Computed values

Task: estimate the r²SCAN result for Ga10La2Ni (I4/mmm).
Answer: enthalpy of formation -0.54 eV atom⁻¹

Q: What does r²SCAN give for švenekite (As2CaH4O8)?
A: The enthalpy of formation is -1.56 eV atom⁻¹.

Q: What does r²SCAN give for BO3PSr3 (P6_3/mmc)?
A: The enthalpy of formation is -2.57 eV atom⁻¹.

Task: estimate the r2SCAN+U+rVV10 result for CuFeO3 (R-3).
Answer: enthalpy of formation -1.11 eV atom⁻¹

Task: estimate the r²SCAN result for orthorhombic CaO3Sn.
Answer: enthalpy of formation -2.50 eV atom⁻¹

Task: estimate the r²SCAN result for GaTcV (P4/mmm).
Answer: enthalpy of formation -0.25 eV atom⁻¹

Task: estimate the r²SCAN result for Pd6Au5Ge (Immm).
Answer: enthalpy of formation -0.22 eV atom⁻¹

Task: estimate the r²SCAN result for Al2Cu4Y (Cmmm).
Answer: enthalpy of formation -0.25 eV atom⁻¹